Calculated properties

Crystal  Symmetry  Theory  CIELAB lightness  a* value  b*  CIE 1976 a,b chroma
Ti₂PTe₂  R3̄m, No. 166  r2SCAN+rVV10  73  2  -3  4
Sc₂MnZn₃  P6₃/mmc, No. 194  DFT-r2SCAN  79  2  9  9
Y₂CoNiGe₄  Amm2, No. 38  DFT-r2SCAN  72  1  -1  1
Ca₂SnAs₂  P4/mbm, No. 127  r2SCAN+rVV10  69  2  -7  7
Nb4Au2CN  P-3m1  DFT-r2SCAN  78  2  -2  2
ScHf₂InN  P4/mmm, No. 123  DFT-r2SCAN  77  -7  -4  8
AgNiF2  R-3m  r2SCAN+U+rVV10  82  -14  50  52
LaAg5Al2  Immm  DFT-r2SCAN  85  0.00  9  9
BaPtP  P2₁/c, No. 14  r2SCAN+rVV10  70  3  7  8
CaY₃Pt₄  Pm, No. 6  DFT-r2SCAN  73  4  -3  5
YRu₂RhB₂  Cmmm, No. 65  DFT-r2SCAN  72  3  -5  6
SmCuCd  P6̄2m, No. 189  DFT-r2SCAN  80  -5  3  6